| Formula | Space group | Case | Theory | Remark | Result |
|---|---|---|---|---|---|
| m-ZrO₂ | - | complex of a Ta-for-Zr substitution and a Ge-for-Zr substitution (Ta(Zr)–Ge(Zr)), defect charge of -1 | r2SCAN | such values missed their lab check | O 1s XPS binding energy shift from the pristine host (initial-state approximation, one atom 4.4 Å away from the defect center) -0.35 eV; O 1s XPS binding energy shift from the pristine host (initial-state approximation, one atom 5.6 Å away from the defect center) -0.26 eV |
| monoclinic HfO2 | P21/c | S on O's site next to Sn on Hf's site, charge -2, on the O site with 3 Hf at 2.04 to 2.14 Å | r2SCAN | such values missed their lab check | initial-state O 1s core-level binding energy shift relative to the pristine crystal for an atom 3.5 Å from the defect center (higher value of 2 inequivalent site types at that distance) -0.54 eV; initial-state O 1s core-level binding-energy shift relative to the perfect crystal (single atom 3.6 Å from the defect center, lower value of the 2 inequivalent sites at that distance) -0.81 eV; initial-state O 1s core-level binding energy shift relative to the pristine crystal for an atom 3.6 Å from the defect center (higher value of 2 inequivalent site types at that distance) -0.52 eV; O 1s XPS binding energy shift from the pristine host (initial-state approximation, one atom 3.8 Å away from the defect center) -0.30 eV; O 1s XPS binding energy shift from the pristine host (initial-state approximation, one atom 3.9 Å away from the defect center) -0.55 eV; O 1s XPS binding energy shift from the pristine host (initial-state approximation, one atom 5.3 Å away from the defect center) -0.53 eV |
| A-type La₂O₃ | - | complex of a Ge-for-La substitution and an Al-for-La substitution (Ge(La)–Al(La)), defect charge of -3 | r2SCAN | such values missed their lab check | O 1s XPS binding energy shift from the pristine host (initial-state approximation, one atom 0.9 Å away from the defect center) -0.47 eV; O 1s XPS binding energy shift from the pristine host (initial-state approximation, one atom 2.8 Å away from the defect center) -0.06 eV; initial-state O 1s core-level binding-energy shift relative to the perfect crystal (single atom 3.0 Å from the defect center, lower value of the 2 inequivalent sites at that distance) -0.59 eV; initial-state O 1s core-level binding energy shift relative to the pristine crystal for an atom 3.0 Å from the defect center (higher value of 2 inequivalent site types at that distance) -0.16 eV; O 1s XPS binding energy shift from the pristine host (initial-state approximation, one atom 3.3 Å away from the defect center) 0.49 eV; initial-state O 1s core-level binding-energy shift relative to the perfect crystal (single atom 3.6 Å from the defect center, lower value of the 2 inequivalent sites at that distance) -0.58 eV |
| rutile (TiO₂) | - | complex of interstitial H and an Al-for-Ti substitution (Hᵢ–Al(Ti)), defect charge of 0 | r2SCAN | such values missed their lab check | O 1s XPS binding energy shift from the pristine host (initial-state approximation, one atom 2.8 Å away from the defect center) -0.06 eV; O 1s XPS binding energy shift from the pristine host (initial-state approximation, one atom 2.9 Å away from the defect center) -0.22 eV; O 1s XPS binding energy shift from the pristine host (initial-state approximation, one atom 3.0 Å away from the defect center) 0.01 eV; O 1s XPS binding energy shift from the pristine host (initial-state approximation, one atom 3.5 Å away from the defect center) -0.04 eV; O 1s XPS binding energy shift from the pristine host (initial-state approximation, one atom 4.3 Å away from the defect center) 0.17 eV |
| beta-Ga2O3 | C2/m | Ti on Ga's site next to a vacancy of Ga, charge -2, on the Ga site with 4 O at 1.84 to 1.87 Å | r2SCAN | such values missed their lab check | initial-state chemical shift of the O 1s binding energy with respect to the defect-free host, averaged over 2 atoms located 1.9 Å from the center of the defect -0.99 eV; initial-state chemical shift of the O 1s binding energy with respect to the defect-free host, averaged over 4 atoms located 2.0 Å from the center of the defect -1.00 eV; initial-state chemical shift of the O 1s binding energy with respect to the defect-free host, averaged over 2 atoms located 3.8 Å from the center of the defect -2.00 eV |
| HfSiO₄ | I4₁/amd, No. 141 | complex of a missing Hf atom and a F-for-O substitution (V(Hf)–F(O)), defect charge of -3 | r2SCAN | such values missed their lab check | O 1s XPS binding energy shift from the pristine host (initial-state approximation, one atom 2.4 Å away from the defect center) -1.69 eV; initial-state O 1s core-level binding energy shift relative to the pristine crystal, averaged over 2 atoms at 2.5 Å from the defect center (lower value of 2 inequivalent site types at that distance) -2.19 eV; mean O 1s BE shift vs. defect-free bulk in the initial-state approximation (2 atoms 2.5 Å from the defect centre, higher-valued of 2 groups at this distance) -1.95 eV; Si 2p XPS binding energy shift from the pristine host (initial-state approximation, one atom 2.6 Å away from the defect center) -0.10 eV; Si 2p XPS binding energy shift from the pristine host (initial-state approximation, one atom 2.9 Å away from the defect center) -1.45 eV; O 1s XPS binding energy shift from the pristine host (initial-state approximation, one atom 3.2 Å away from the defect center) -2.22 eV |
| rhombohedral perovskite LaAlO₃ | - | complex of a missing O atom and a Si-for-Al substitution (V(O)–Si(Al)), defect charge of +1 | r2SCAN | such values missed their lab check | initial-state chemical shift of the O 1s binding energy with respect to the defect-free host, averaged over 4 atoms located 2.1 Å from the center of the defect 0.60 eV; O 1s XPS binding energy shift from the pristine host (initial-state approximation, one atom 2.8 Å away from the defect center) 0.51 eV; initial-state chemical shift of the O 1s binding energy with respect to the defect-free host, averaged over 2 atoms located 3.3 Å from the center of the defect 0.26 eV; initial-state chemical shift of the O 1s binding energy with respect to the defect-free host, averaged over 2 atoms located 3.4 Å from the center of the defect 0.29 eV |
| cubic Sc₂O₃ | - | complex of a missing Sc atom and a F-for-O substitution (V(Sc)–F(O)), charge state -2, at the Sc site with 6 O neighbors at 2.12 Å | r2SCAN | such values missed their lab check | O 1s XPS binding energy shift from the pristine host (initial-state approximation, one atom 3.5 Å away from the defect center) -1.15 eV |